Simulation summary

## ordered K<sub>0.875</sub>Na<sub>0.125</sub>ScCl<sub>2</sub>F<sub>2</sub> (Fmm2, no. 42)
r2SCAN results
shear modulus: 19 GPa
Young's modulus: 45 GPa

## HfZrO2 (P31m)
r2SCAN results
shear modulus: 133 GPa
Young's modulus: 331 GPa

## Zr<sub>12</sub>P<sub>13</sub>Se<sub>11</sub> (Pmm2, no. 25)
r²SCAN+rVV10 results
shear modulus: 66 GPa
Young's modulus: 167 GPa

## Hf<sub>8</sub>P<sub>9</sub>Se<sub>7</sub> (P4mm, no. 99)
r²SCAN+rVV10 results
shear modulus: 56 GPa
Young's modulus: 144 GPa

## Bi<sub>2</sub>MgTiO<sub>6</sub> (R3, no. 146)
r2SCAN results
shear modulus: 44 GPa
Young's modulus: 115 GPa

## B<sub>2</sub>PN (P3m1, no. 156)
r2SCAN results
shear modulus: 194 GPa
Young's modulus: 452 GPa

## rock-salt SrS (Fm-3m)
r2SCAN results
shear modulus: 35 GPa
Young's modulus: 86 GPa

## LiMgF<sub>3</sub> (R3c, no. 161)
r2SCAN results
shear modulus: 50 GPa
Young's modulus: 125 GPa

## HfNF (Fdd2, no. 43)
r2SCAN results
shear modulus: 77.2 GPa
Young's modulus: 201 GPa

## SnSi<sub>10</sub>N<sub>12</sub> (I-43m, no. 217)
r2SCAN results
shear modulus: 113 GPa
Young's modulus: 284 GPa

## β-Mn-type Pd<sub>3</sub>Ag<sub>2</sub>S
r2SCAN results
shear modulus: 23 GPa
Young's modulus: 66 GPa

## double perovskite Ba2YSbO6 (Fm-3m)
r2SCAN results
shear modulus: 86 GPa
Young's modulus: 216 GPa

## Lu<sub>3</sub>HfCN<sub>3</sub> (R3m, no. 160)
r2SCAN results
shear modulus: 155 GPa
Young's modulus: 367 GPa

## ordered Mg<sub>0.75</sub>Zn<sub>0.25</sub>O (Pm-3m, no. 221)
r2SCAN results
shear modulus: 119 GPa
Young's modulus: 290 GPa

## HfGaSb (P4/nmm)
r2SCAN results
shear modulus: 44 GPa
Young's modulus: 115 GPa

## Sc<sub>2</sub>NF<sub>3</sub> (Pn-3m, no. 224)
r2SCAN results
shear modulus: 75 GPa
Young's modulus: 195 GPa